Calculated properties

## TiVInC (space group P-3m1), (0001) surface
r2SCAN results
surface energy: 1.73 J/m²

## orthorhombic Re1 Ti1 W2 (space group Immm, no. 71), (015) surface
r2SCAN results
surface energy: 3.61 J/m²

## LiNbO3-type FeScO3 (space group R3c, no. 161), (11-20) surface
r2SCAN+U results
surface energy: 1.56 J/m²

## monoclinic In1 O9 P3 (space group Cc, no. 9), (010) surface
r2SCAN results
surface energy: 1.44 J/m²

## monoclinic Ge2 O7 Y2 (space group P2_1/c, no. 14), (011) surface
r2SCAN results
surface energy: 1.17 J/m²

## tetragonal TlS (space group I4/mcm, no. 140), (100) surface
r2SCAN+rVV10 results
surface energy: 0.35 J/m²

## layered perovskite Sr2MoO4 (space group I4/mmm, no. 139), (100) surface
r2SCAN results
surface energy: 1.15 J/m²

## Gd(OH)3 (space group P63/m), (10-10) surface
r2SCAN results
surface energy: 0.39 J/m²

## fluoborite (Mg3(BO3)F3), (11-20) surface
r2SCAN results
surface energy: 1.07 J/m²

## tetragonal Hf2 Zn1 (space group I4/mmm, no. 139), (103) surface
r2SCAN results
surface energy: 1.91 J/m²

## tetragonal N2 O1 Ti6 (space group P4_2/mnm, no. 136), (211) surface
r2SCAN results
surface energy: 2.53 J/m²

## orthorhombic Al9 Cu4 Sc11 (space group Cmmm, no. 65), (230) surface
r2SCAN results
surface energy: 1.55 J/m²